Q: What does HSE06 give for a neutral germanium antisite on the titanium site (site 1 of 2) in orthorhombic Ti3NbGe8 (space group #21) (24-atom cell, chemical potentials of the pure elements) (remark: doubtful: it includes the strain energy of another functional's geometry)?
A: The defect formation enthalpy ΔHf is 4.38 eV.

Task: estimate the PET-OMat-S (machine-learned potential) result for a neutral zirconium antisite on the hafnium site in monoclinic ordered Hf0.5Zr0.5GeO4 (space group #6) (48-atom cell, chemical potentials of the pure elements).
Answer: defect formation enthalpy ΔHf 0.45 eV

Task: estimate the GGA-PBEsol result for a neutral Nb vacancy in TiNbGa6 (space group P4/mmm) (32-atom cell, from the pure elements).
Answer: defect formation enthalpy ΔHf 1.78 eV

Q: What does SevenNet-0 (machine-learned potential) give for a neutral fluorine vacancy defect in hexagonal BiSF (space group #186) (24-atom cell, chemical potentials of the pure elements)?
A: The defect formation enthalpy ΔHf is 3.41 eV.